Computed values

r²SCAN+rVV10 shifted to the HSE06 gap run on OsICl6 (C2/m) finished: calculated blueshift of the absorption onset from the bandgap = 0.24 eV, threshold energy for direct absorption of 10 per micrometer = 1.91 eV, direct-transition absorption coefficient α(589 nm) = 21 per μm, ideal solar cell efficiency for a 0.5 μm thick absorber with direct absorption only = 24.5 %
r²SCAN+rVV10 shifted to the HSE06 gap run on KTl3Br6 (P21/c) finished: calculated blueshift of the absorption onset from the bandgap = 0.08 eV, threshold energy for direct absorption of 10 per micrometer = 2.45 eV, direct-transition absorption coefficient α(589 nm) = 0.00 per μm, ideal solar cell efficiency for a 0.5 μm thick absorber with direct absorption only = 15.7 %
r²SCAN+rVV10 shifted to the HSE06 gap run on cesium barium arsenide (CsBaAs) (Pnma) finished: calculated blueshift of the absorption onset from the bandgap = 0.34 eV, threshold energy for direct absorption of 10 per micrometer = 2.44 eV, direct-transition absorption coefficient α(589 nm) = 0.65 per μm, ideal solar cell efficiency for a 0.5 μm thick absorber with direct absorption only = 19.0 %
r²SCAN shifted to the HSE06 gap run on Cu2O2ScSe2Y (P4mm) finished: calculated blueshift of the absorption onset from the bandgap = 0.15 eV, threshold energy for direct absorption of 10 per micrometer = 2.86 eV, direct-transition absorption coefficient α(589 nm) = 0.00 per μm, ideal solar cell efficiency for a 0.5 μm thick absorber with direct absorption only = 14.1 %
r²SCAN+rVV10 shifted to the HSE06 gap run on ordered AgTe0.5S0.5 (P1) finished: calculated blueshift of the absorption onset from the bandgap = 0.15 eV, threshold energy for direct absorption of 10 per micrometer = 1.59 eV, direct-transition absorption coefficient α(589 nm) = 18 per μm, ideal solar cell efficiency for a 0.5 μm thick absorber with direct absorption only = 27.6 %
r²SCAN+U shifted to the HSE06 gap run on gallium vanadium oxide (Ga4V2O9) (P-3c1) finished: calculated blueshift of the absorption onset from the bandgap = 0.35 eV, threshold energy for direct absorption of 10 per micrometer = 5.08 eV, direct-transition absorption coefficient α(589 nm) = 0.00 per μm, ideal solar cell efficiency for a 0.5 μm thick absorber with direct absorption only = 3.1 %
r²SCAN+rVV10 shifted to the HSE06 gap run on Al2SbTe4 (P4/nnc) finished: calculated blueshift of the absorption onset from the bandgap = 0.21 eV, threshold energy for direct absorption of 10 per micrometer = 2.23 eV, direct-transition absorption coefficient α(589 nm) = 0.31 per μm, ideal solar cell efficiency for a 0.5 μm thick absorber with direct absorption only = 18.0 %
r²SCAN shifted to the HSE06 gap run on bismuth scandium oxide (BiScO4) (P2/c) finished: calculated blueshift of the absorption onset from the bandgap = 0.22 eV, threshold energy for direct absorption of 10 per micrometer = 3.29 eV, direct-transition absorption coefficient α(589 nm) = 0.00 per μm, ideal solar cell efficiency for a 0.5 μm thick absorber with direct absorption only = 7.7 %